DFT results

formula & functional & interface energy [J/m²] \\
\hline
Ru2Si on GaSb(110) & DFT (r2SCAN) & 1.01 \\
Lu5Si3/Si(100), with As segregation & DFT (r2SCAN) & 0.70 \\
MoIr/InP(110) & DFT (r2SCAN) & 0.94 \\
ZrNi2Ga/CdSe(000-1) & DFT (r2SCAN) & -0.36 \\
TaAl3 on diamond(110) & DFT (r2SCAN) & 3.60 \\
Mo3Si/Si(110), with Pt segregation & DFT (r2SCAN) & 0.84 \\
LaNi3 on GaN(000-1) & DFT (r2SCAN) & 1.07 \\
TaNi3/InGaP2(001) & DFT (r2SCAN) & 0.64 \\